First-principles data

The F adatom on the (111) surface of Cu (space group Fm-3m, no. 225) (unreconstructed, with the B step (close-packed, with a triangular microfacet), on the vicinal (332) surface with terraces 11.7 Å wide, one F per 7.6 Å of step, with F in the terrace's middle, in an hcp hollow, bonded to 3 Cu of the terrace) was studied in GGA-PBEsol, where its perpendicular distance d_⊥ above the bulk-terminated terrace equals 1.42 Å and its d_min(F-Cu) equals 2.07 Å.